Within r2SCAN, Co substituting for Al at the Σ5 (310)[001] symmetric tilt grain boundary in CsCl-type IrAl (one solute atom per 0.85 nm²) (remark: not checked against measurements) is found to have a solute binding energy at the most stable site relative to a substitutional site in bulk IrAl, negative if bound of -0.09 eV.

Within RPBE on r²SCAN geometries, ruthenium incorporated on the rhodium sublattice (RuRh) in rhodium aluminide in Pm-3m, no. 221 (rich limits set by the pure elements or spontaneous vacancies, ignoring other compounds) (remark: not checked against measurements) is found to have a dissolution energy of Ru from bulk Ru (Rh-rich) of 0.10 eV and a dissolution energy of Ru from bulk Ru (Al-rich) of -1.48 eV.

Sodium incorporated on the gallium sublattice (NaGa) in β-gallium sesquioxide (charge -2, at a 6-fold site of Ga, Cs symmetry, atom: the defect's Na, with 6 O as neighbours) was studied in r2SCAN, where its on-site force constant along the stiffest axis (all other atoms fixed) equals 10.5 eV/Å², its intermediate principal value of the onsite force-constant tensor Φii (all other atoms clamped) equals 9.24 eV/Å² and its lowest eigenvalue of the single-atom Hessian (all other atoms frozen) equals 5.84 eV/Å².

A gallium–aluminum defect pair (GaSi–AlSi) in alpha-quartz silicon(IV) oxide (charge -1, spin 1/2, about C1 symmetry, nucleus: Si with 4 O at 1.58 to 1.63 Å, 3.67 Å from the atom with the most spin) was studied in HSE06, where its site spin magnetisation (Voronoi-cell integration) equals 0.000 electrons.